Simulation summary

* monoclinic hafnium oxide, $\mathrm{N_{O}}$-$\mathrm{N_{O}}$, charge +3, spin 1/2, on the O site with 3 Hf at a mean 2.08 Å and the O site with 3 Hf at a mean 2.08 Å, about C1 symmetry, nucleus: N with 1 N at 1.18 Å and 3 Hf at 2.33 to 2.84 Å, part of the defect and with the most spin, mean of 2 alike: DFT-HSE06 p-orbital spin population in the atom's PAW sphere 0.246 electrons
* low quartz (silica), $\mathrm{B_{Si}}$-$\mathrm{N_{O}}$, charge -1, spin 1/2, about C1 symmetry, nucleus: O with 2 Si at 1.60 to 1.63 Å, 2.73 Å from the atom with the most spin, the higher in isotropic coupling's size of 2 such: DFT-HSE06 p-orbital spin population in the atom's PAW sphere 0.022 electrons
* sinoite (disilicon dinitride oxide), $\mathrm{Al_{Si}}$ center, charge +1, spin 1, about C1 symmetry, nucleus: N with 2 Si at 1.69 to 1.71 Å and 1 Al at 1.79 Å, 2.9 Å from the atom with the most spin: DFT-HSE06 p-orbital spin population in the atom's PAW sphere 0.053 electrons
* alpha-alumina (R$\bar{3}$c, #167), $\mathrm{Cl_{O}}$-$\mathrm{V_{Al}}$, charge +1, spin 1/2, about C1 symmetry, nucleus: O with 3 Al at 1.88 to 1.92 Å, with the most spin: DFT-HSE06 (remark: the ground state is unsure) p-orbital spin population in the atom's PAW sphere 0.568 electrons
* aluminum nitride (AlN), $\mathrm{Si_{Al}}$ center, charge 0, spin 1/2, about Cs symmetry, nucleus: N with 1 Si at 1.80 Å and 3 Al at 1.90 to 1.94 Å, 1.8 Å from the atom with the most spin, mean of 2 alike: DFT-HSE06 (remark: this charge is never the stable one) p-orbital spin population in the atom's PAW sphere 0.028 electrons
* HZO (HfZrO$_4$) (Pc, #7), $\mathrm{Al_{Zr}}$-$\mathrm{V_{O}}$, polar orthorhombic phase, Hf and Zr in alternate (001) planes, charge +2, spin 1/2, on the O site with 2 Hf and 2 Zr at a mean 2.19 Å, about C1 symmetry, nucleus: O with 2 Zr at 2.04 to 2.29 Å and 1 Hf at 2.07 Å, 2.61 Å from the atom with the most spin: DFT-HSE06 p-orbital spin population in the atom's PAW sphere 0.059 electrons
* β-Si3N4 (P63/m), N on Si's site, charge 0, spin 1/2, about C1 symmetry, nucleus: N with 2 Si at 1.64 Å, 2.31 Å from the atom with the most spin: DFT-HSE06 p-orbital spin population in the atom's PAW sphere 0.123 electrons
* hexagonal boron nitride, $\mathrm{H_{i}}$-$\mathrm{H_{i}}$, at the measured lattice, charge +1, spin 1/2, about Cs symmetry, nucleus: N with 1 H at 1.03 Å and 3 B at 1.52 to 1.56 Å, 2.28 Å from the atom with the most spin: DFT-HSE06 (remark: this charge is never the stable one) p-orbital spin population in the atom's PAW sphere 0.017 electrons